{"compound": "inward diffusion of H at the ferromagnetic Ni(111) surface", "system": "2.1 H atoms/nm², from its most stable site on the surface to that up to 2.15 Å deep, no tunneling", "method": "RPBE + harmonic transition-state theory on rescaled rev-vdW-DF2 geometries and vibrations", "log10 of the rate constant in s⁻¹ (200 °C)": 5.0, "log10 of the rate constant in s⁻¹ (300 °C)": 6.4, "log10 of the rate constant in s⁻¹ (400 °C)": 7.4}
{"compound": "diffusion of subsurface H toward the Al/Sc-terminated Al₃Sc(111) surface", "system": "1.1 H atoms/nm², from its most stable site up to 2.15 Å deep to that on the surface, no tunneling", "method": "rev-vdW-DF2 + harmonic transition-state theory", "remark": "not checked against measurements; almost no barrier, so only a formal rate", "log10 of the rate constant in s⁻¹ (200 °C)": 13.0, "log10 of the rate constant in s⁻¹ (300 °C)": 13.1, "log10 of the rate constant in s⁻¹ (400 °C)": 13.1}
{"compound": "gas-phase reaction CH2CCHC(CH2)OH → CH2CCHCCH + H2O", "method": "transition-state theory on r²SCAN-D4//PBE0-D3(BJ) with Lindemann falloff", "remark": "the same calculation in ωB97M-V missed its lab check on main-group rates", "log10 of the rate constant in s⁻¹ (300 °C, in 100 Pa of N2)": -12.2}
{"compound": "H in-diffusion at Al-terminated RuAl(100)", "system": "1.4 H atoms/nm², from its most stable site on the surface to that up to 2.15 Å deep, no tunneling", "method": "rev-vdW-DF2 + harmonic transition-state theory", "remark": "not checked against measurements", "log10 of the rate constant in s⁻¹ (200 °C)": -1.1, "log10 of the rate constant in s⁻¹ (300 °C)": 1.3, "log10 of the rate constant in s⁻¹ (400 °C)": 3.0}
{"compound": "migration of the H atom from a deeper site toward the Sc-terminated (010) surface of ScSi", "system": "axes c < a < b, 1.7 H atoms/nm², from its most stable site up to 2.15 Å deep to that on the surface, no tunneling", "method": "RPBE + harmonic transition-state theory on rescaled rev-vdW-DF2 geometries and vibrations", "remark": "not checked against measurements", "log10 of the rate constant in s⁻¹ (200 °C)": 7.1, "log10 of the rate constant in s⁻¹ (300 °C)": 8.2, "log10 of the rate constant in s⁻¹ (400 °C)": 8.9}
{"compound": "migration of the H atom from a deeper site toward the Si-terminated (110) surface of Mo₃Si", "system": "1.5 H atoms/nm², from its most stable site up to 2.15 Å deep to that on the surface, no tunneling", "method": "rev-vdW-DF2 + harmonic transition-state theory", "remark": "not checked against measurements", "log10 of the rate constant in s⁻¹ (200 °C)": 12.2, "log10 of the rate constant in s⁻¹ (300 °C)": 12.4, "log10 of the rate constant in s⁻¹ (400 °C)": 12.5}
{"compound": "the gas-phase reaction Ir(EtCp)(chd) → Ir(CH3)(chd) + cyclo[C(CH2)CHCHCHCH]", "system": "chd: 1,3-cyclohexadiene", "method": "transition-state theory on PBE0-D3(BJ) with Lindemann falloff", "remark": "the same calculation in ωB97M-V missed its lab check on main-group rates; the saddle lies below the separated products", "log10 of the rate constant in s⁻¹ (300 °C, in 100 Pa of N2)": -17.0}
{"compound": "outward diffusion of O at the Rh(111) surface", "system": "1.8 O atoms/nm², from its most stable site up to 2.15 Å deep to that on the surface", "method": "r²SCAN+rVV10 + harmonic transition-state theory on rescaled rev-vdW-DF2 geometries and vibrations", "remark": "the slab may have a lower magnetic state", "log10 of the rate constant in s⁻¹ (200 °C)": 7.5, "log10 of the rate constant in s⁻¹ (300 °C)": 8.5, "log10 of the rate constant in s⁻¹ (400 °C)": 9.2}
{"compound": "outward diffusion of O at the Ni-terminated δ-Ni2Si(100) surface", "system": "axes b < a < c, the most weakly bound atom of an adsorbed layer of 5.7 O atoms/nm² (3 per cell), with the others left on the surface, from its most stable site 2.15 to 4.3 Å deep to that up to 2.15 Å deep", "method": "BEEF-vdW + harmonic transition-state theory on rescaled rev-vdW-DF2 geometries and vibrations", "remark": "not checked against measurements; a whole plane shifted sideways, so it may depend on the slab's size", "log10 of the rate constant in s⁻¹ (200 °C)": 0.7, "log10 of the rate constant in s⁻¹ (300 °C)": 2.8, "log10 of the rate constant in s⁻¹ (400 °C)": 4.2}
{"compound": "a-C:H with 36 at.% H (modeled as C₉₆H₅₄)", "system": "reaction C=C + H2O → C(OH)-CH of one molecule with one C=C bond, at one 1.34 Å bond picked as typical, with the attacked C bonded to 1 H and 2 C, and the double bond's other C to 1 H and 2 C at angles of 119° and 121° to the bond", "method": "transition-state theory on r²SCAN+rVV10", "remark": "not checked against measurements; the glass is a bond-switching model; may be several orders of magnitude too high; no tunnelling or back reaction", "log10 of the rate constant in s⁻¹ (once the molecule is beside the bond, 25 °C)": -28.1, "log10 of the rate per bond in s⁻¹ (in equilibrium with the gas at 1 bar, 25 °C)": -37.6}
{"compound": "densified amorphous SiO₂ network", "system": "reaction Si-O + HF → Si-F + H-O of one molecule with one Si-O bond, at one 1.64 Å bond picked for a low product, with the attacked Si bonded to 4 O, and the leaving O to 2 Si at an angle of 123° to the bond", "method": "transition-state theory on r²SCAN+rVV10", "remark": "not checked against measurements; the glass is a bond-switching model; may be several orders of magnitude too high; a higher saddle may lie on the way; no tunnelling or back reaction", "log10 of the rate constant in s⁻¹ (once the molecule is beside the bond, 25 °C)": 5.6, "log10 of the rate per bond in s⁻¹ (in equilibrium with the gas at 1 bar, 25 °C)": -2.9}
{"compound": "gas-phase reaction HN(CH3)2 → CH3NCH2 + H2", "method": "transition-state theory on PBE0-D3(BJ) with Lindemann falloff", "remark": "the same calculation in ωB97M-V missed its lab check on main-group rates", "log10 of the rate constant in s⁻¹ (300 °C, in 100 Pa of N2)": -24.2}